| compound | case | theory | remark | result |
|---|---|---|---|---|
| amorphous Al2O3 with 7.2 OH per nm² | MoCl5 adsorbed on a full inhibitor layer of (dimethylamino)dimethyl(octyl)silane (bound by SiMe2(nOct)(NMe2) + H* → SiC10H23* + C2H7N; 2.7 per nm²), less one molecule per cell,, 1.11 nm² cell | r²SCAN+rVV10 | energies may be too low, as the slab itself rearranged; it binds more strongly between the inhibitors; one patch of a glass that a learned potential made; the slab has a lower form | nearest-neighbor distance from the molecule's Cl to surface H 2.26 angstrom; vertical distance of the precursor's Mo above the undisturbed layer's highest heavy atom -2.4 angstrom; net Bader charge of the adsorbed molecule -0.07 e |
| a-Si₃N₄ with 4.3 NH₂/nm² and 4.3 NH/nm² | HfCl4 adsorbed on a full inhibitor layer of butylamine (bound by BuNH2 → C4H11N*; 1.7 per nm²), less one molecule per cell,, 1.16 nm² cell | r²SCAN+rVV10 | one patch of a glass that a learned potential made; the slab has a lower form | nearest-neighbor distance from the molecule's Cl to surface H 2.15 angstrom; nearest-neighbor distance from the molecule's Hf to surface N 2.16 angstrom; vertical distance of the precursor's Hf above the undisturbed layer's highest heavy atom -1.9 angstrom; net Bader charge of the adsorbed molecule -0.26 e |